DFT results

According to hybrid DFT (HSE06), NiAg3Sb3S8 (space group R-3m) has a calculated band gap Eg of 0.00 eV.

According to hybrid DFT (HSE06), MnMg3Te4 (space group Pmn21) has a calculated band gap Eg of 3.28 eV.

At the hybrid DFT (HSE06) level, C3H3O3N2Br (space group P21/m) shows a calculated band gap Eg of 4.13 eV.

According to DFT (r2SCAN), Sn3IrRh4Sr2 (space group P-4m2) has a calculated band gap Eg of 0.00 eV.

According to hybrid DFT (HSE06), C16H18FN (space group C2) has a calculated band gap Eg of 3.47 eV.

At the hybrid DFT (HSE06) level, NpTlRb2Br6 (space group P21/c) shows a calculated band gap Eg of 3.64 eV.

At the hybrid DFT (HSE06) level, UCrSe4 (space group P2/m) shows a calculated band gap Eg of 1.32 eV.

At the hybrid DFT (HSE06) level, NpLiRb2Cl6 (space group Fm-3m) shows a calculated band gap Eg of 3.71 eV.

According to hybrid DFT (HSE06), Ag3PdF6 (space group Fmmm) has a calculated band gap Eg of 1.76 eV.

According to hybrid DFT (HSE06), Sr3Rh2Bi4 (space group C2/m) has a calculated band gap Eg of 0.00 eV.

At the DFT (r2SCAN) level, InHg3Ba4 (space group I4/mmm) shows a calculated band gap Eg of 0.00 eV.

According to DFT (r2SCAN), Rh2NiLa2 (space group Cmce) has a calculated band gap Eg of 0.00 eV.